Calculated properties

InGaZnO₄ (P2/m), pair made of a zinc monovacancy and an aluminum-for-zinc substitution (V_Zn–Al_Zn), Ga and Zn ordered in rows, charge 0, spin 1/2, about C1 symmetry, nucleus: Al with 5 O at 1.81 to 1.98 Å, part of the defect, 4.08 Å from the atom with the most spin / DD-PBE0 on HSE06 geometries (remark: this charge is never the stable one; the isotropic part lacks core polarization) / isotropic component of the aluminum-27 hyperfine interaction -0.16 MHz / axial hyperfine coupling constant b of ²⁷Al with A∥ = a + 2b 0.25 MHz
methyl-functionalized amorphous SiO₂ (model of SiOCH) with 2.8 Si-CH₃/nm² and 1.4 OH/nm², reaction FC6H4NH2 → C6H5FN* + H* (by N-H scission, opening one of the surface's Si-O bonds), simulation cell cross-section 1.45 nm² / rev-vdW-DF2//r2SCAN+rVV10 (remark: not checked against measurements; one patch of a glass that a learned potential made; the slab may have a lower form) / ΔEr for forming the adsorbed products from the non-interacting reactants -0.34 eV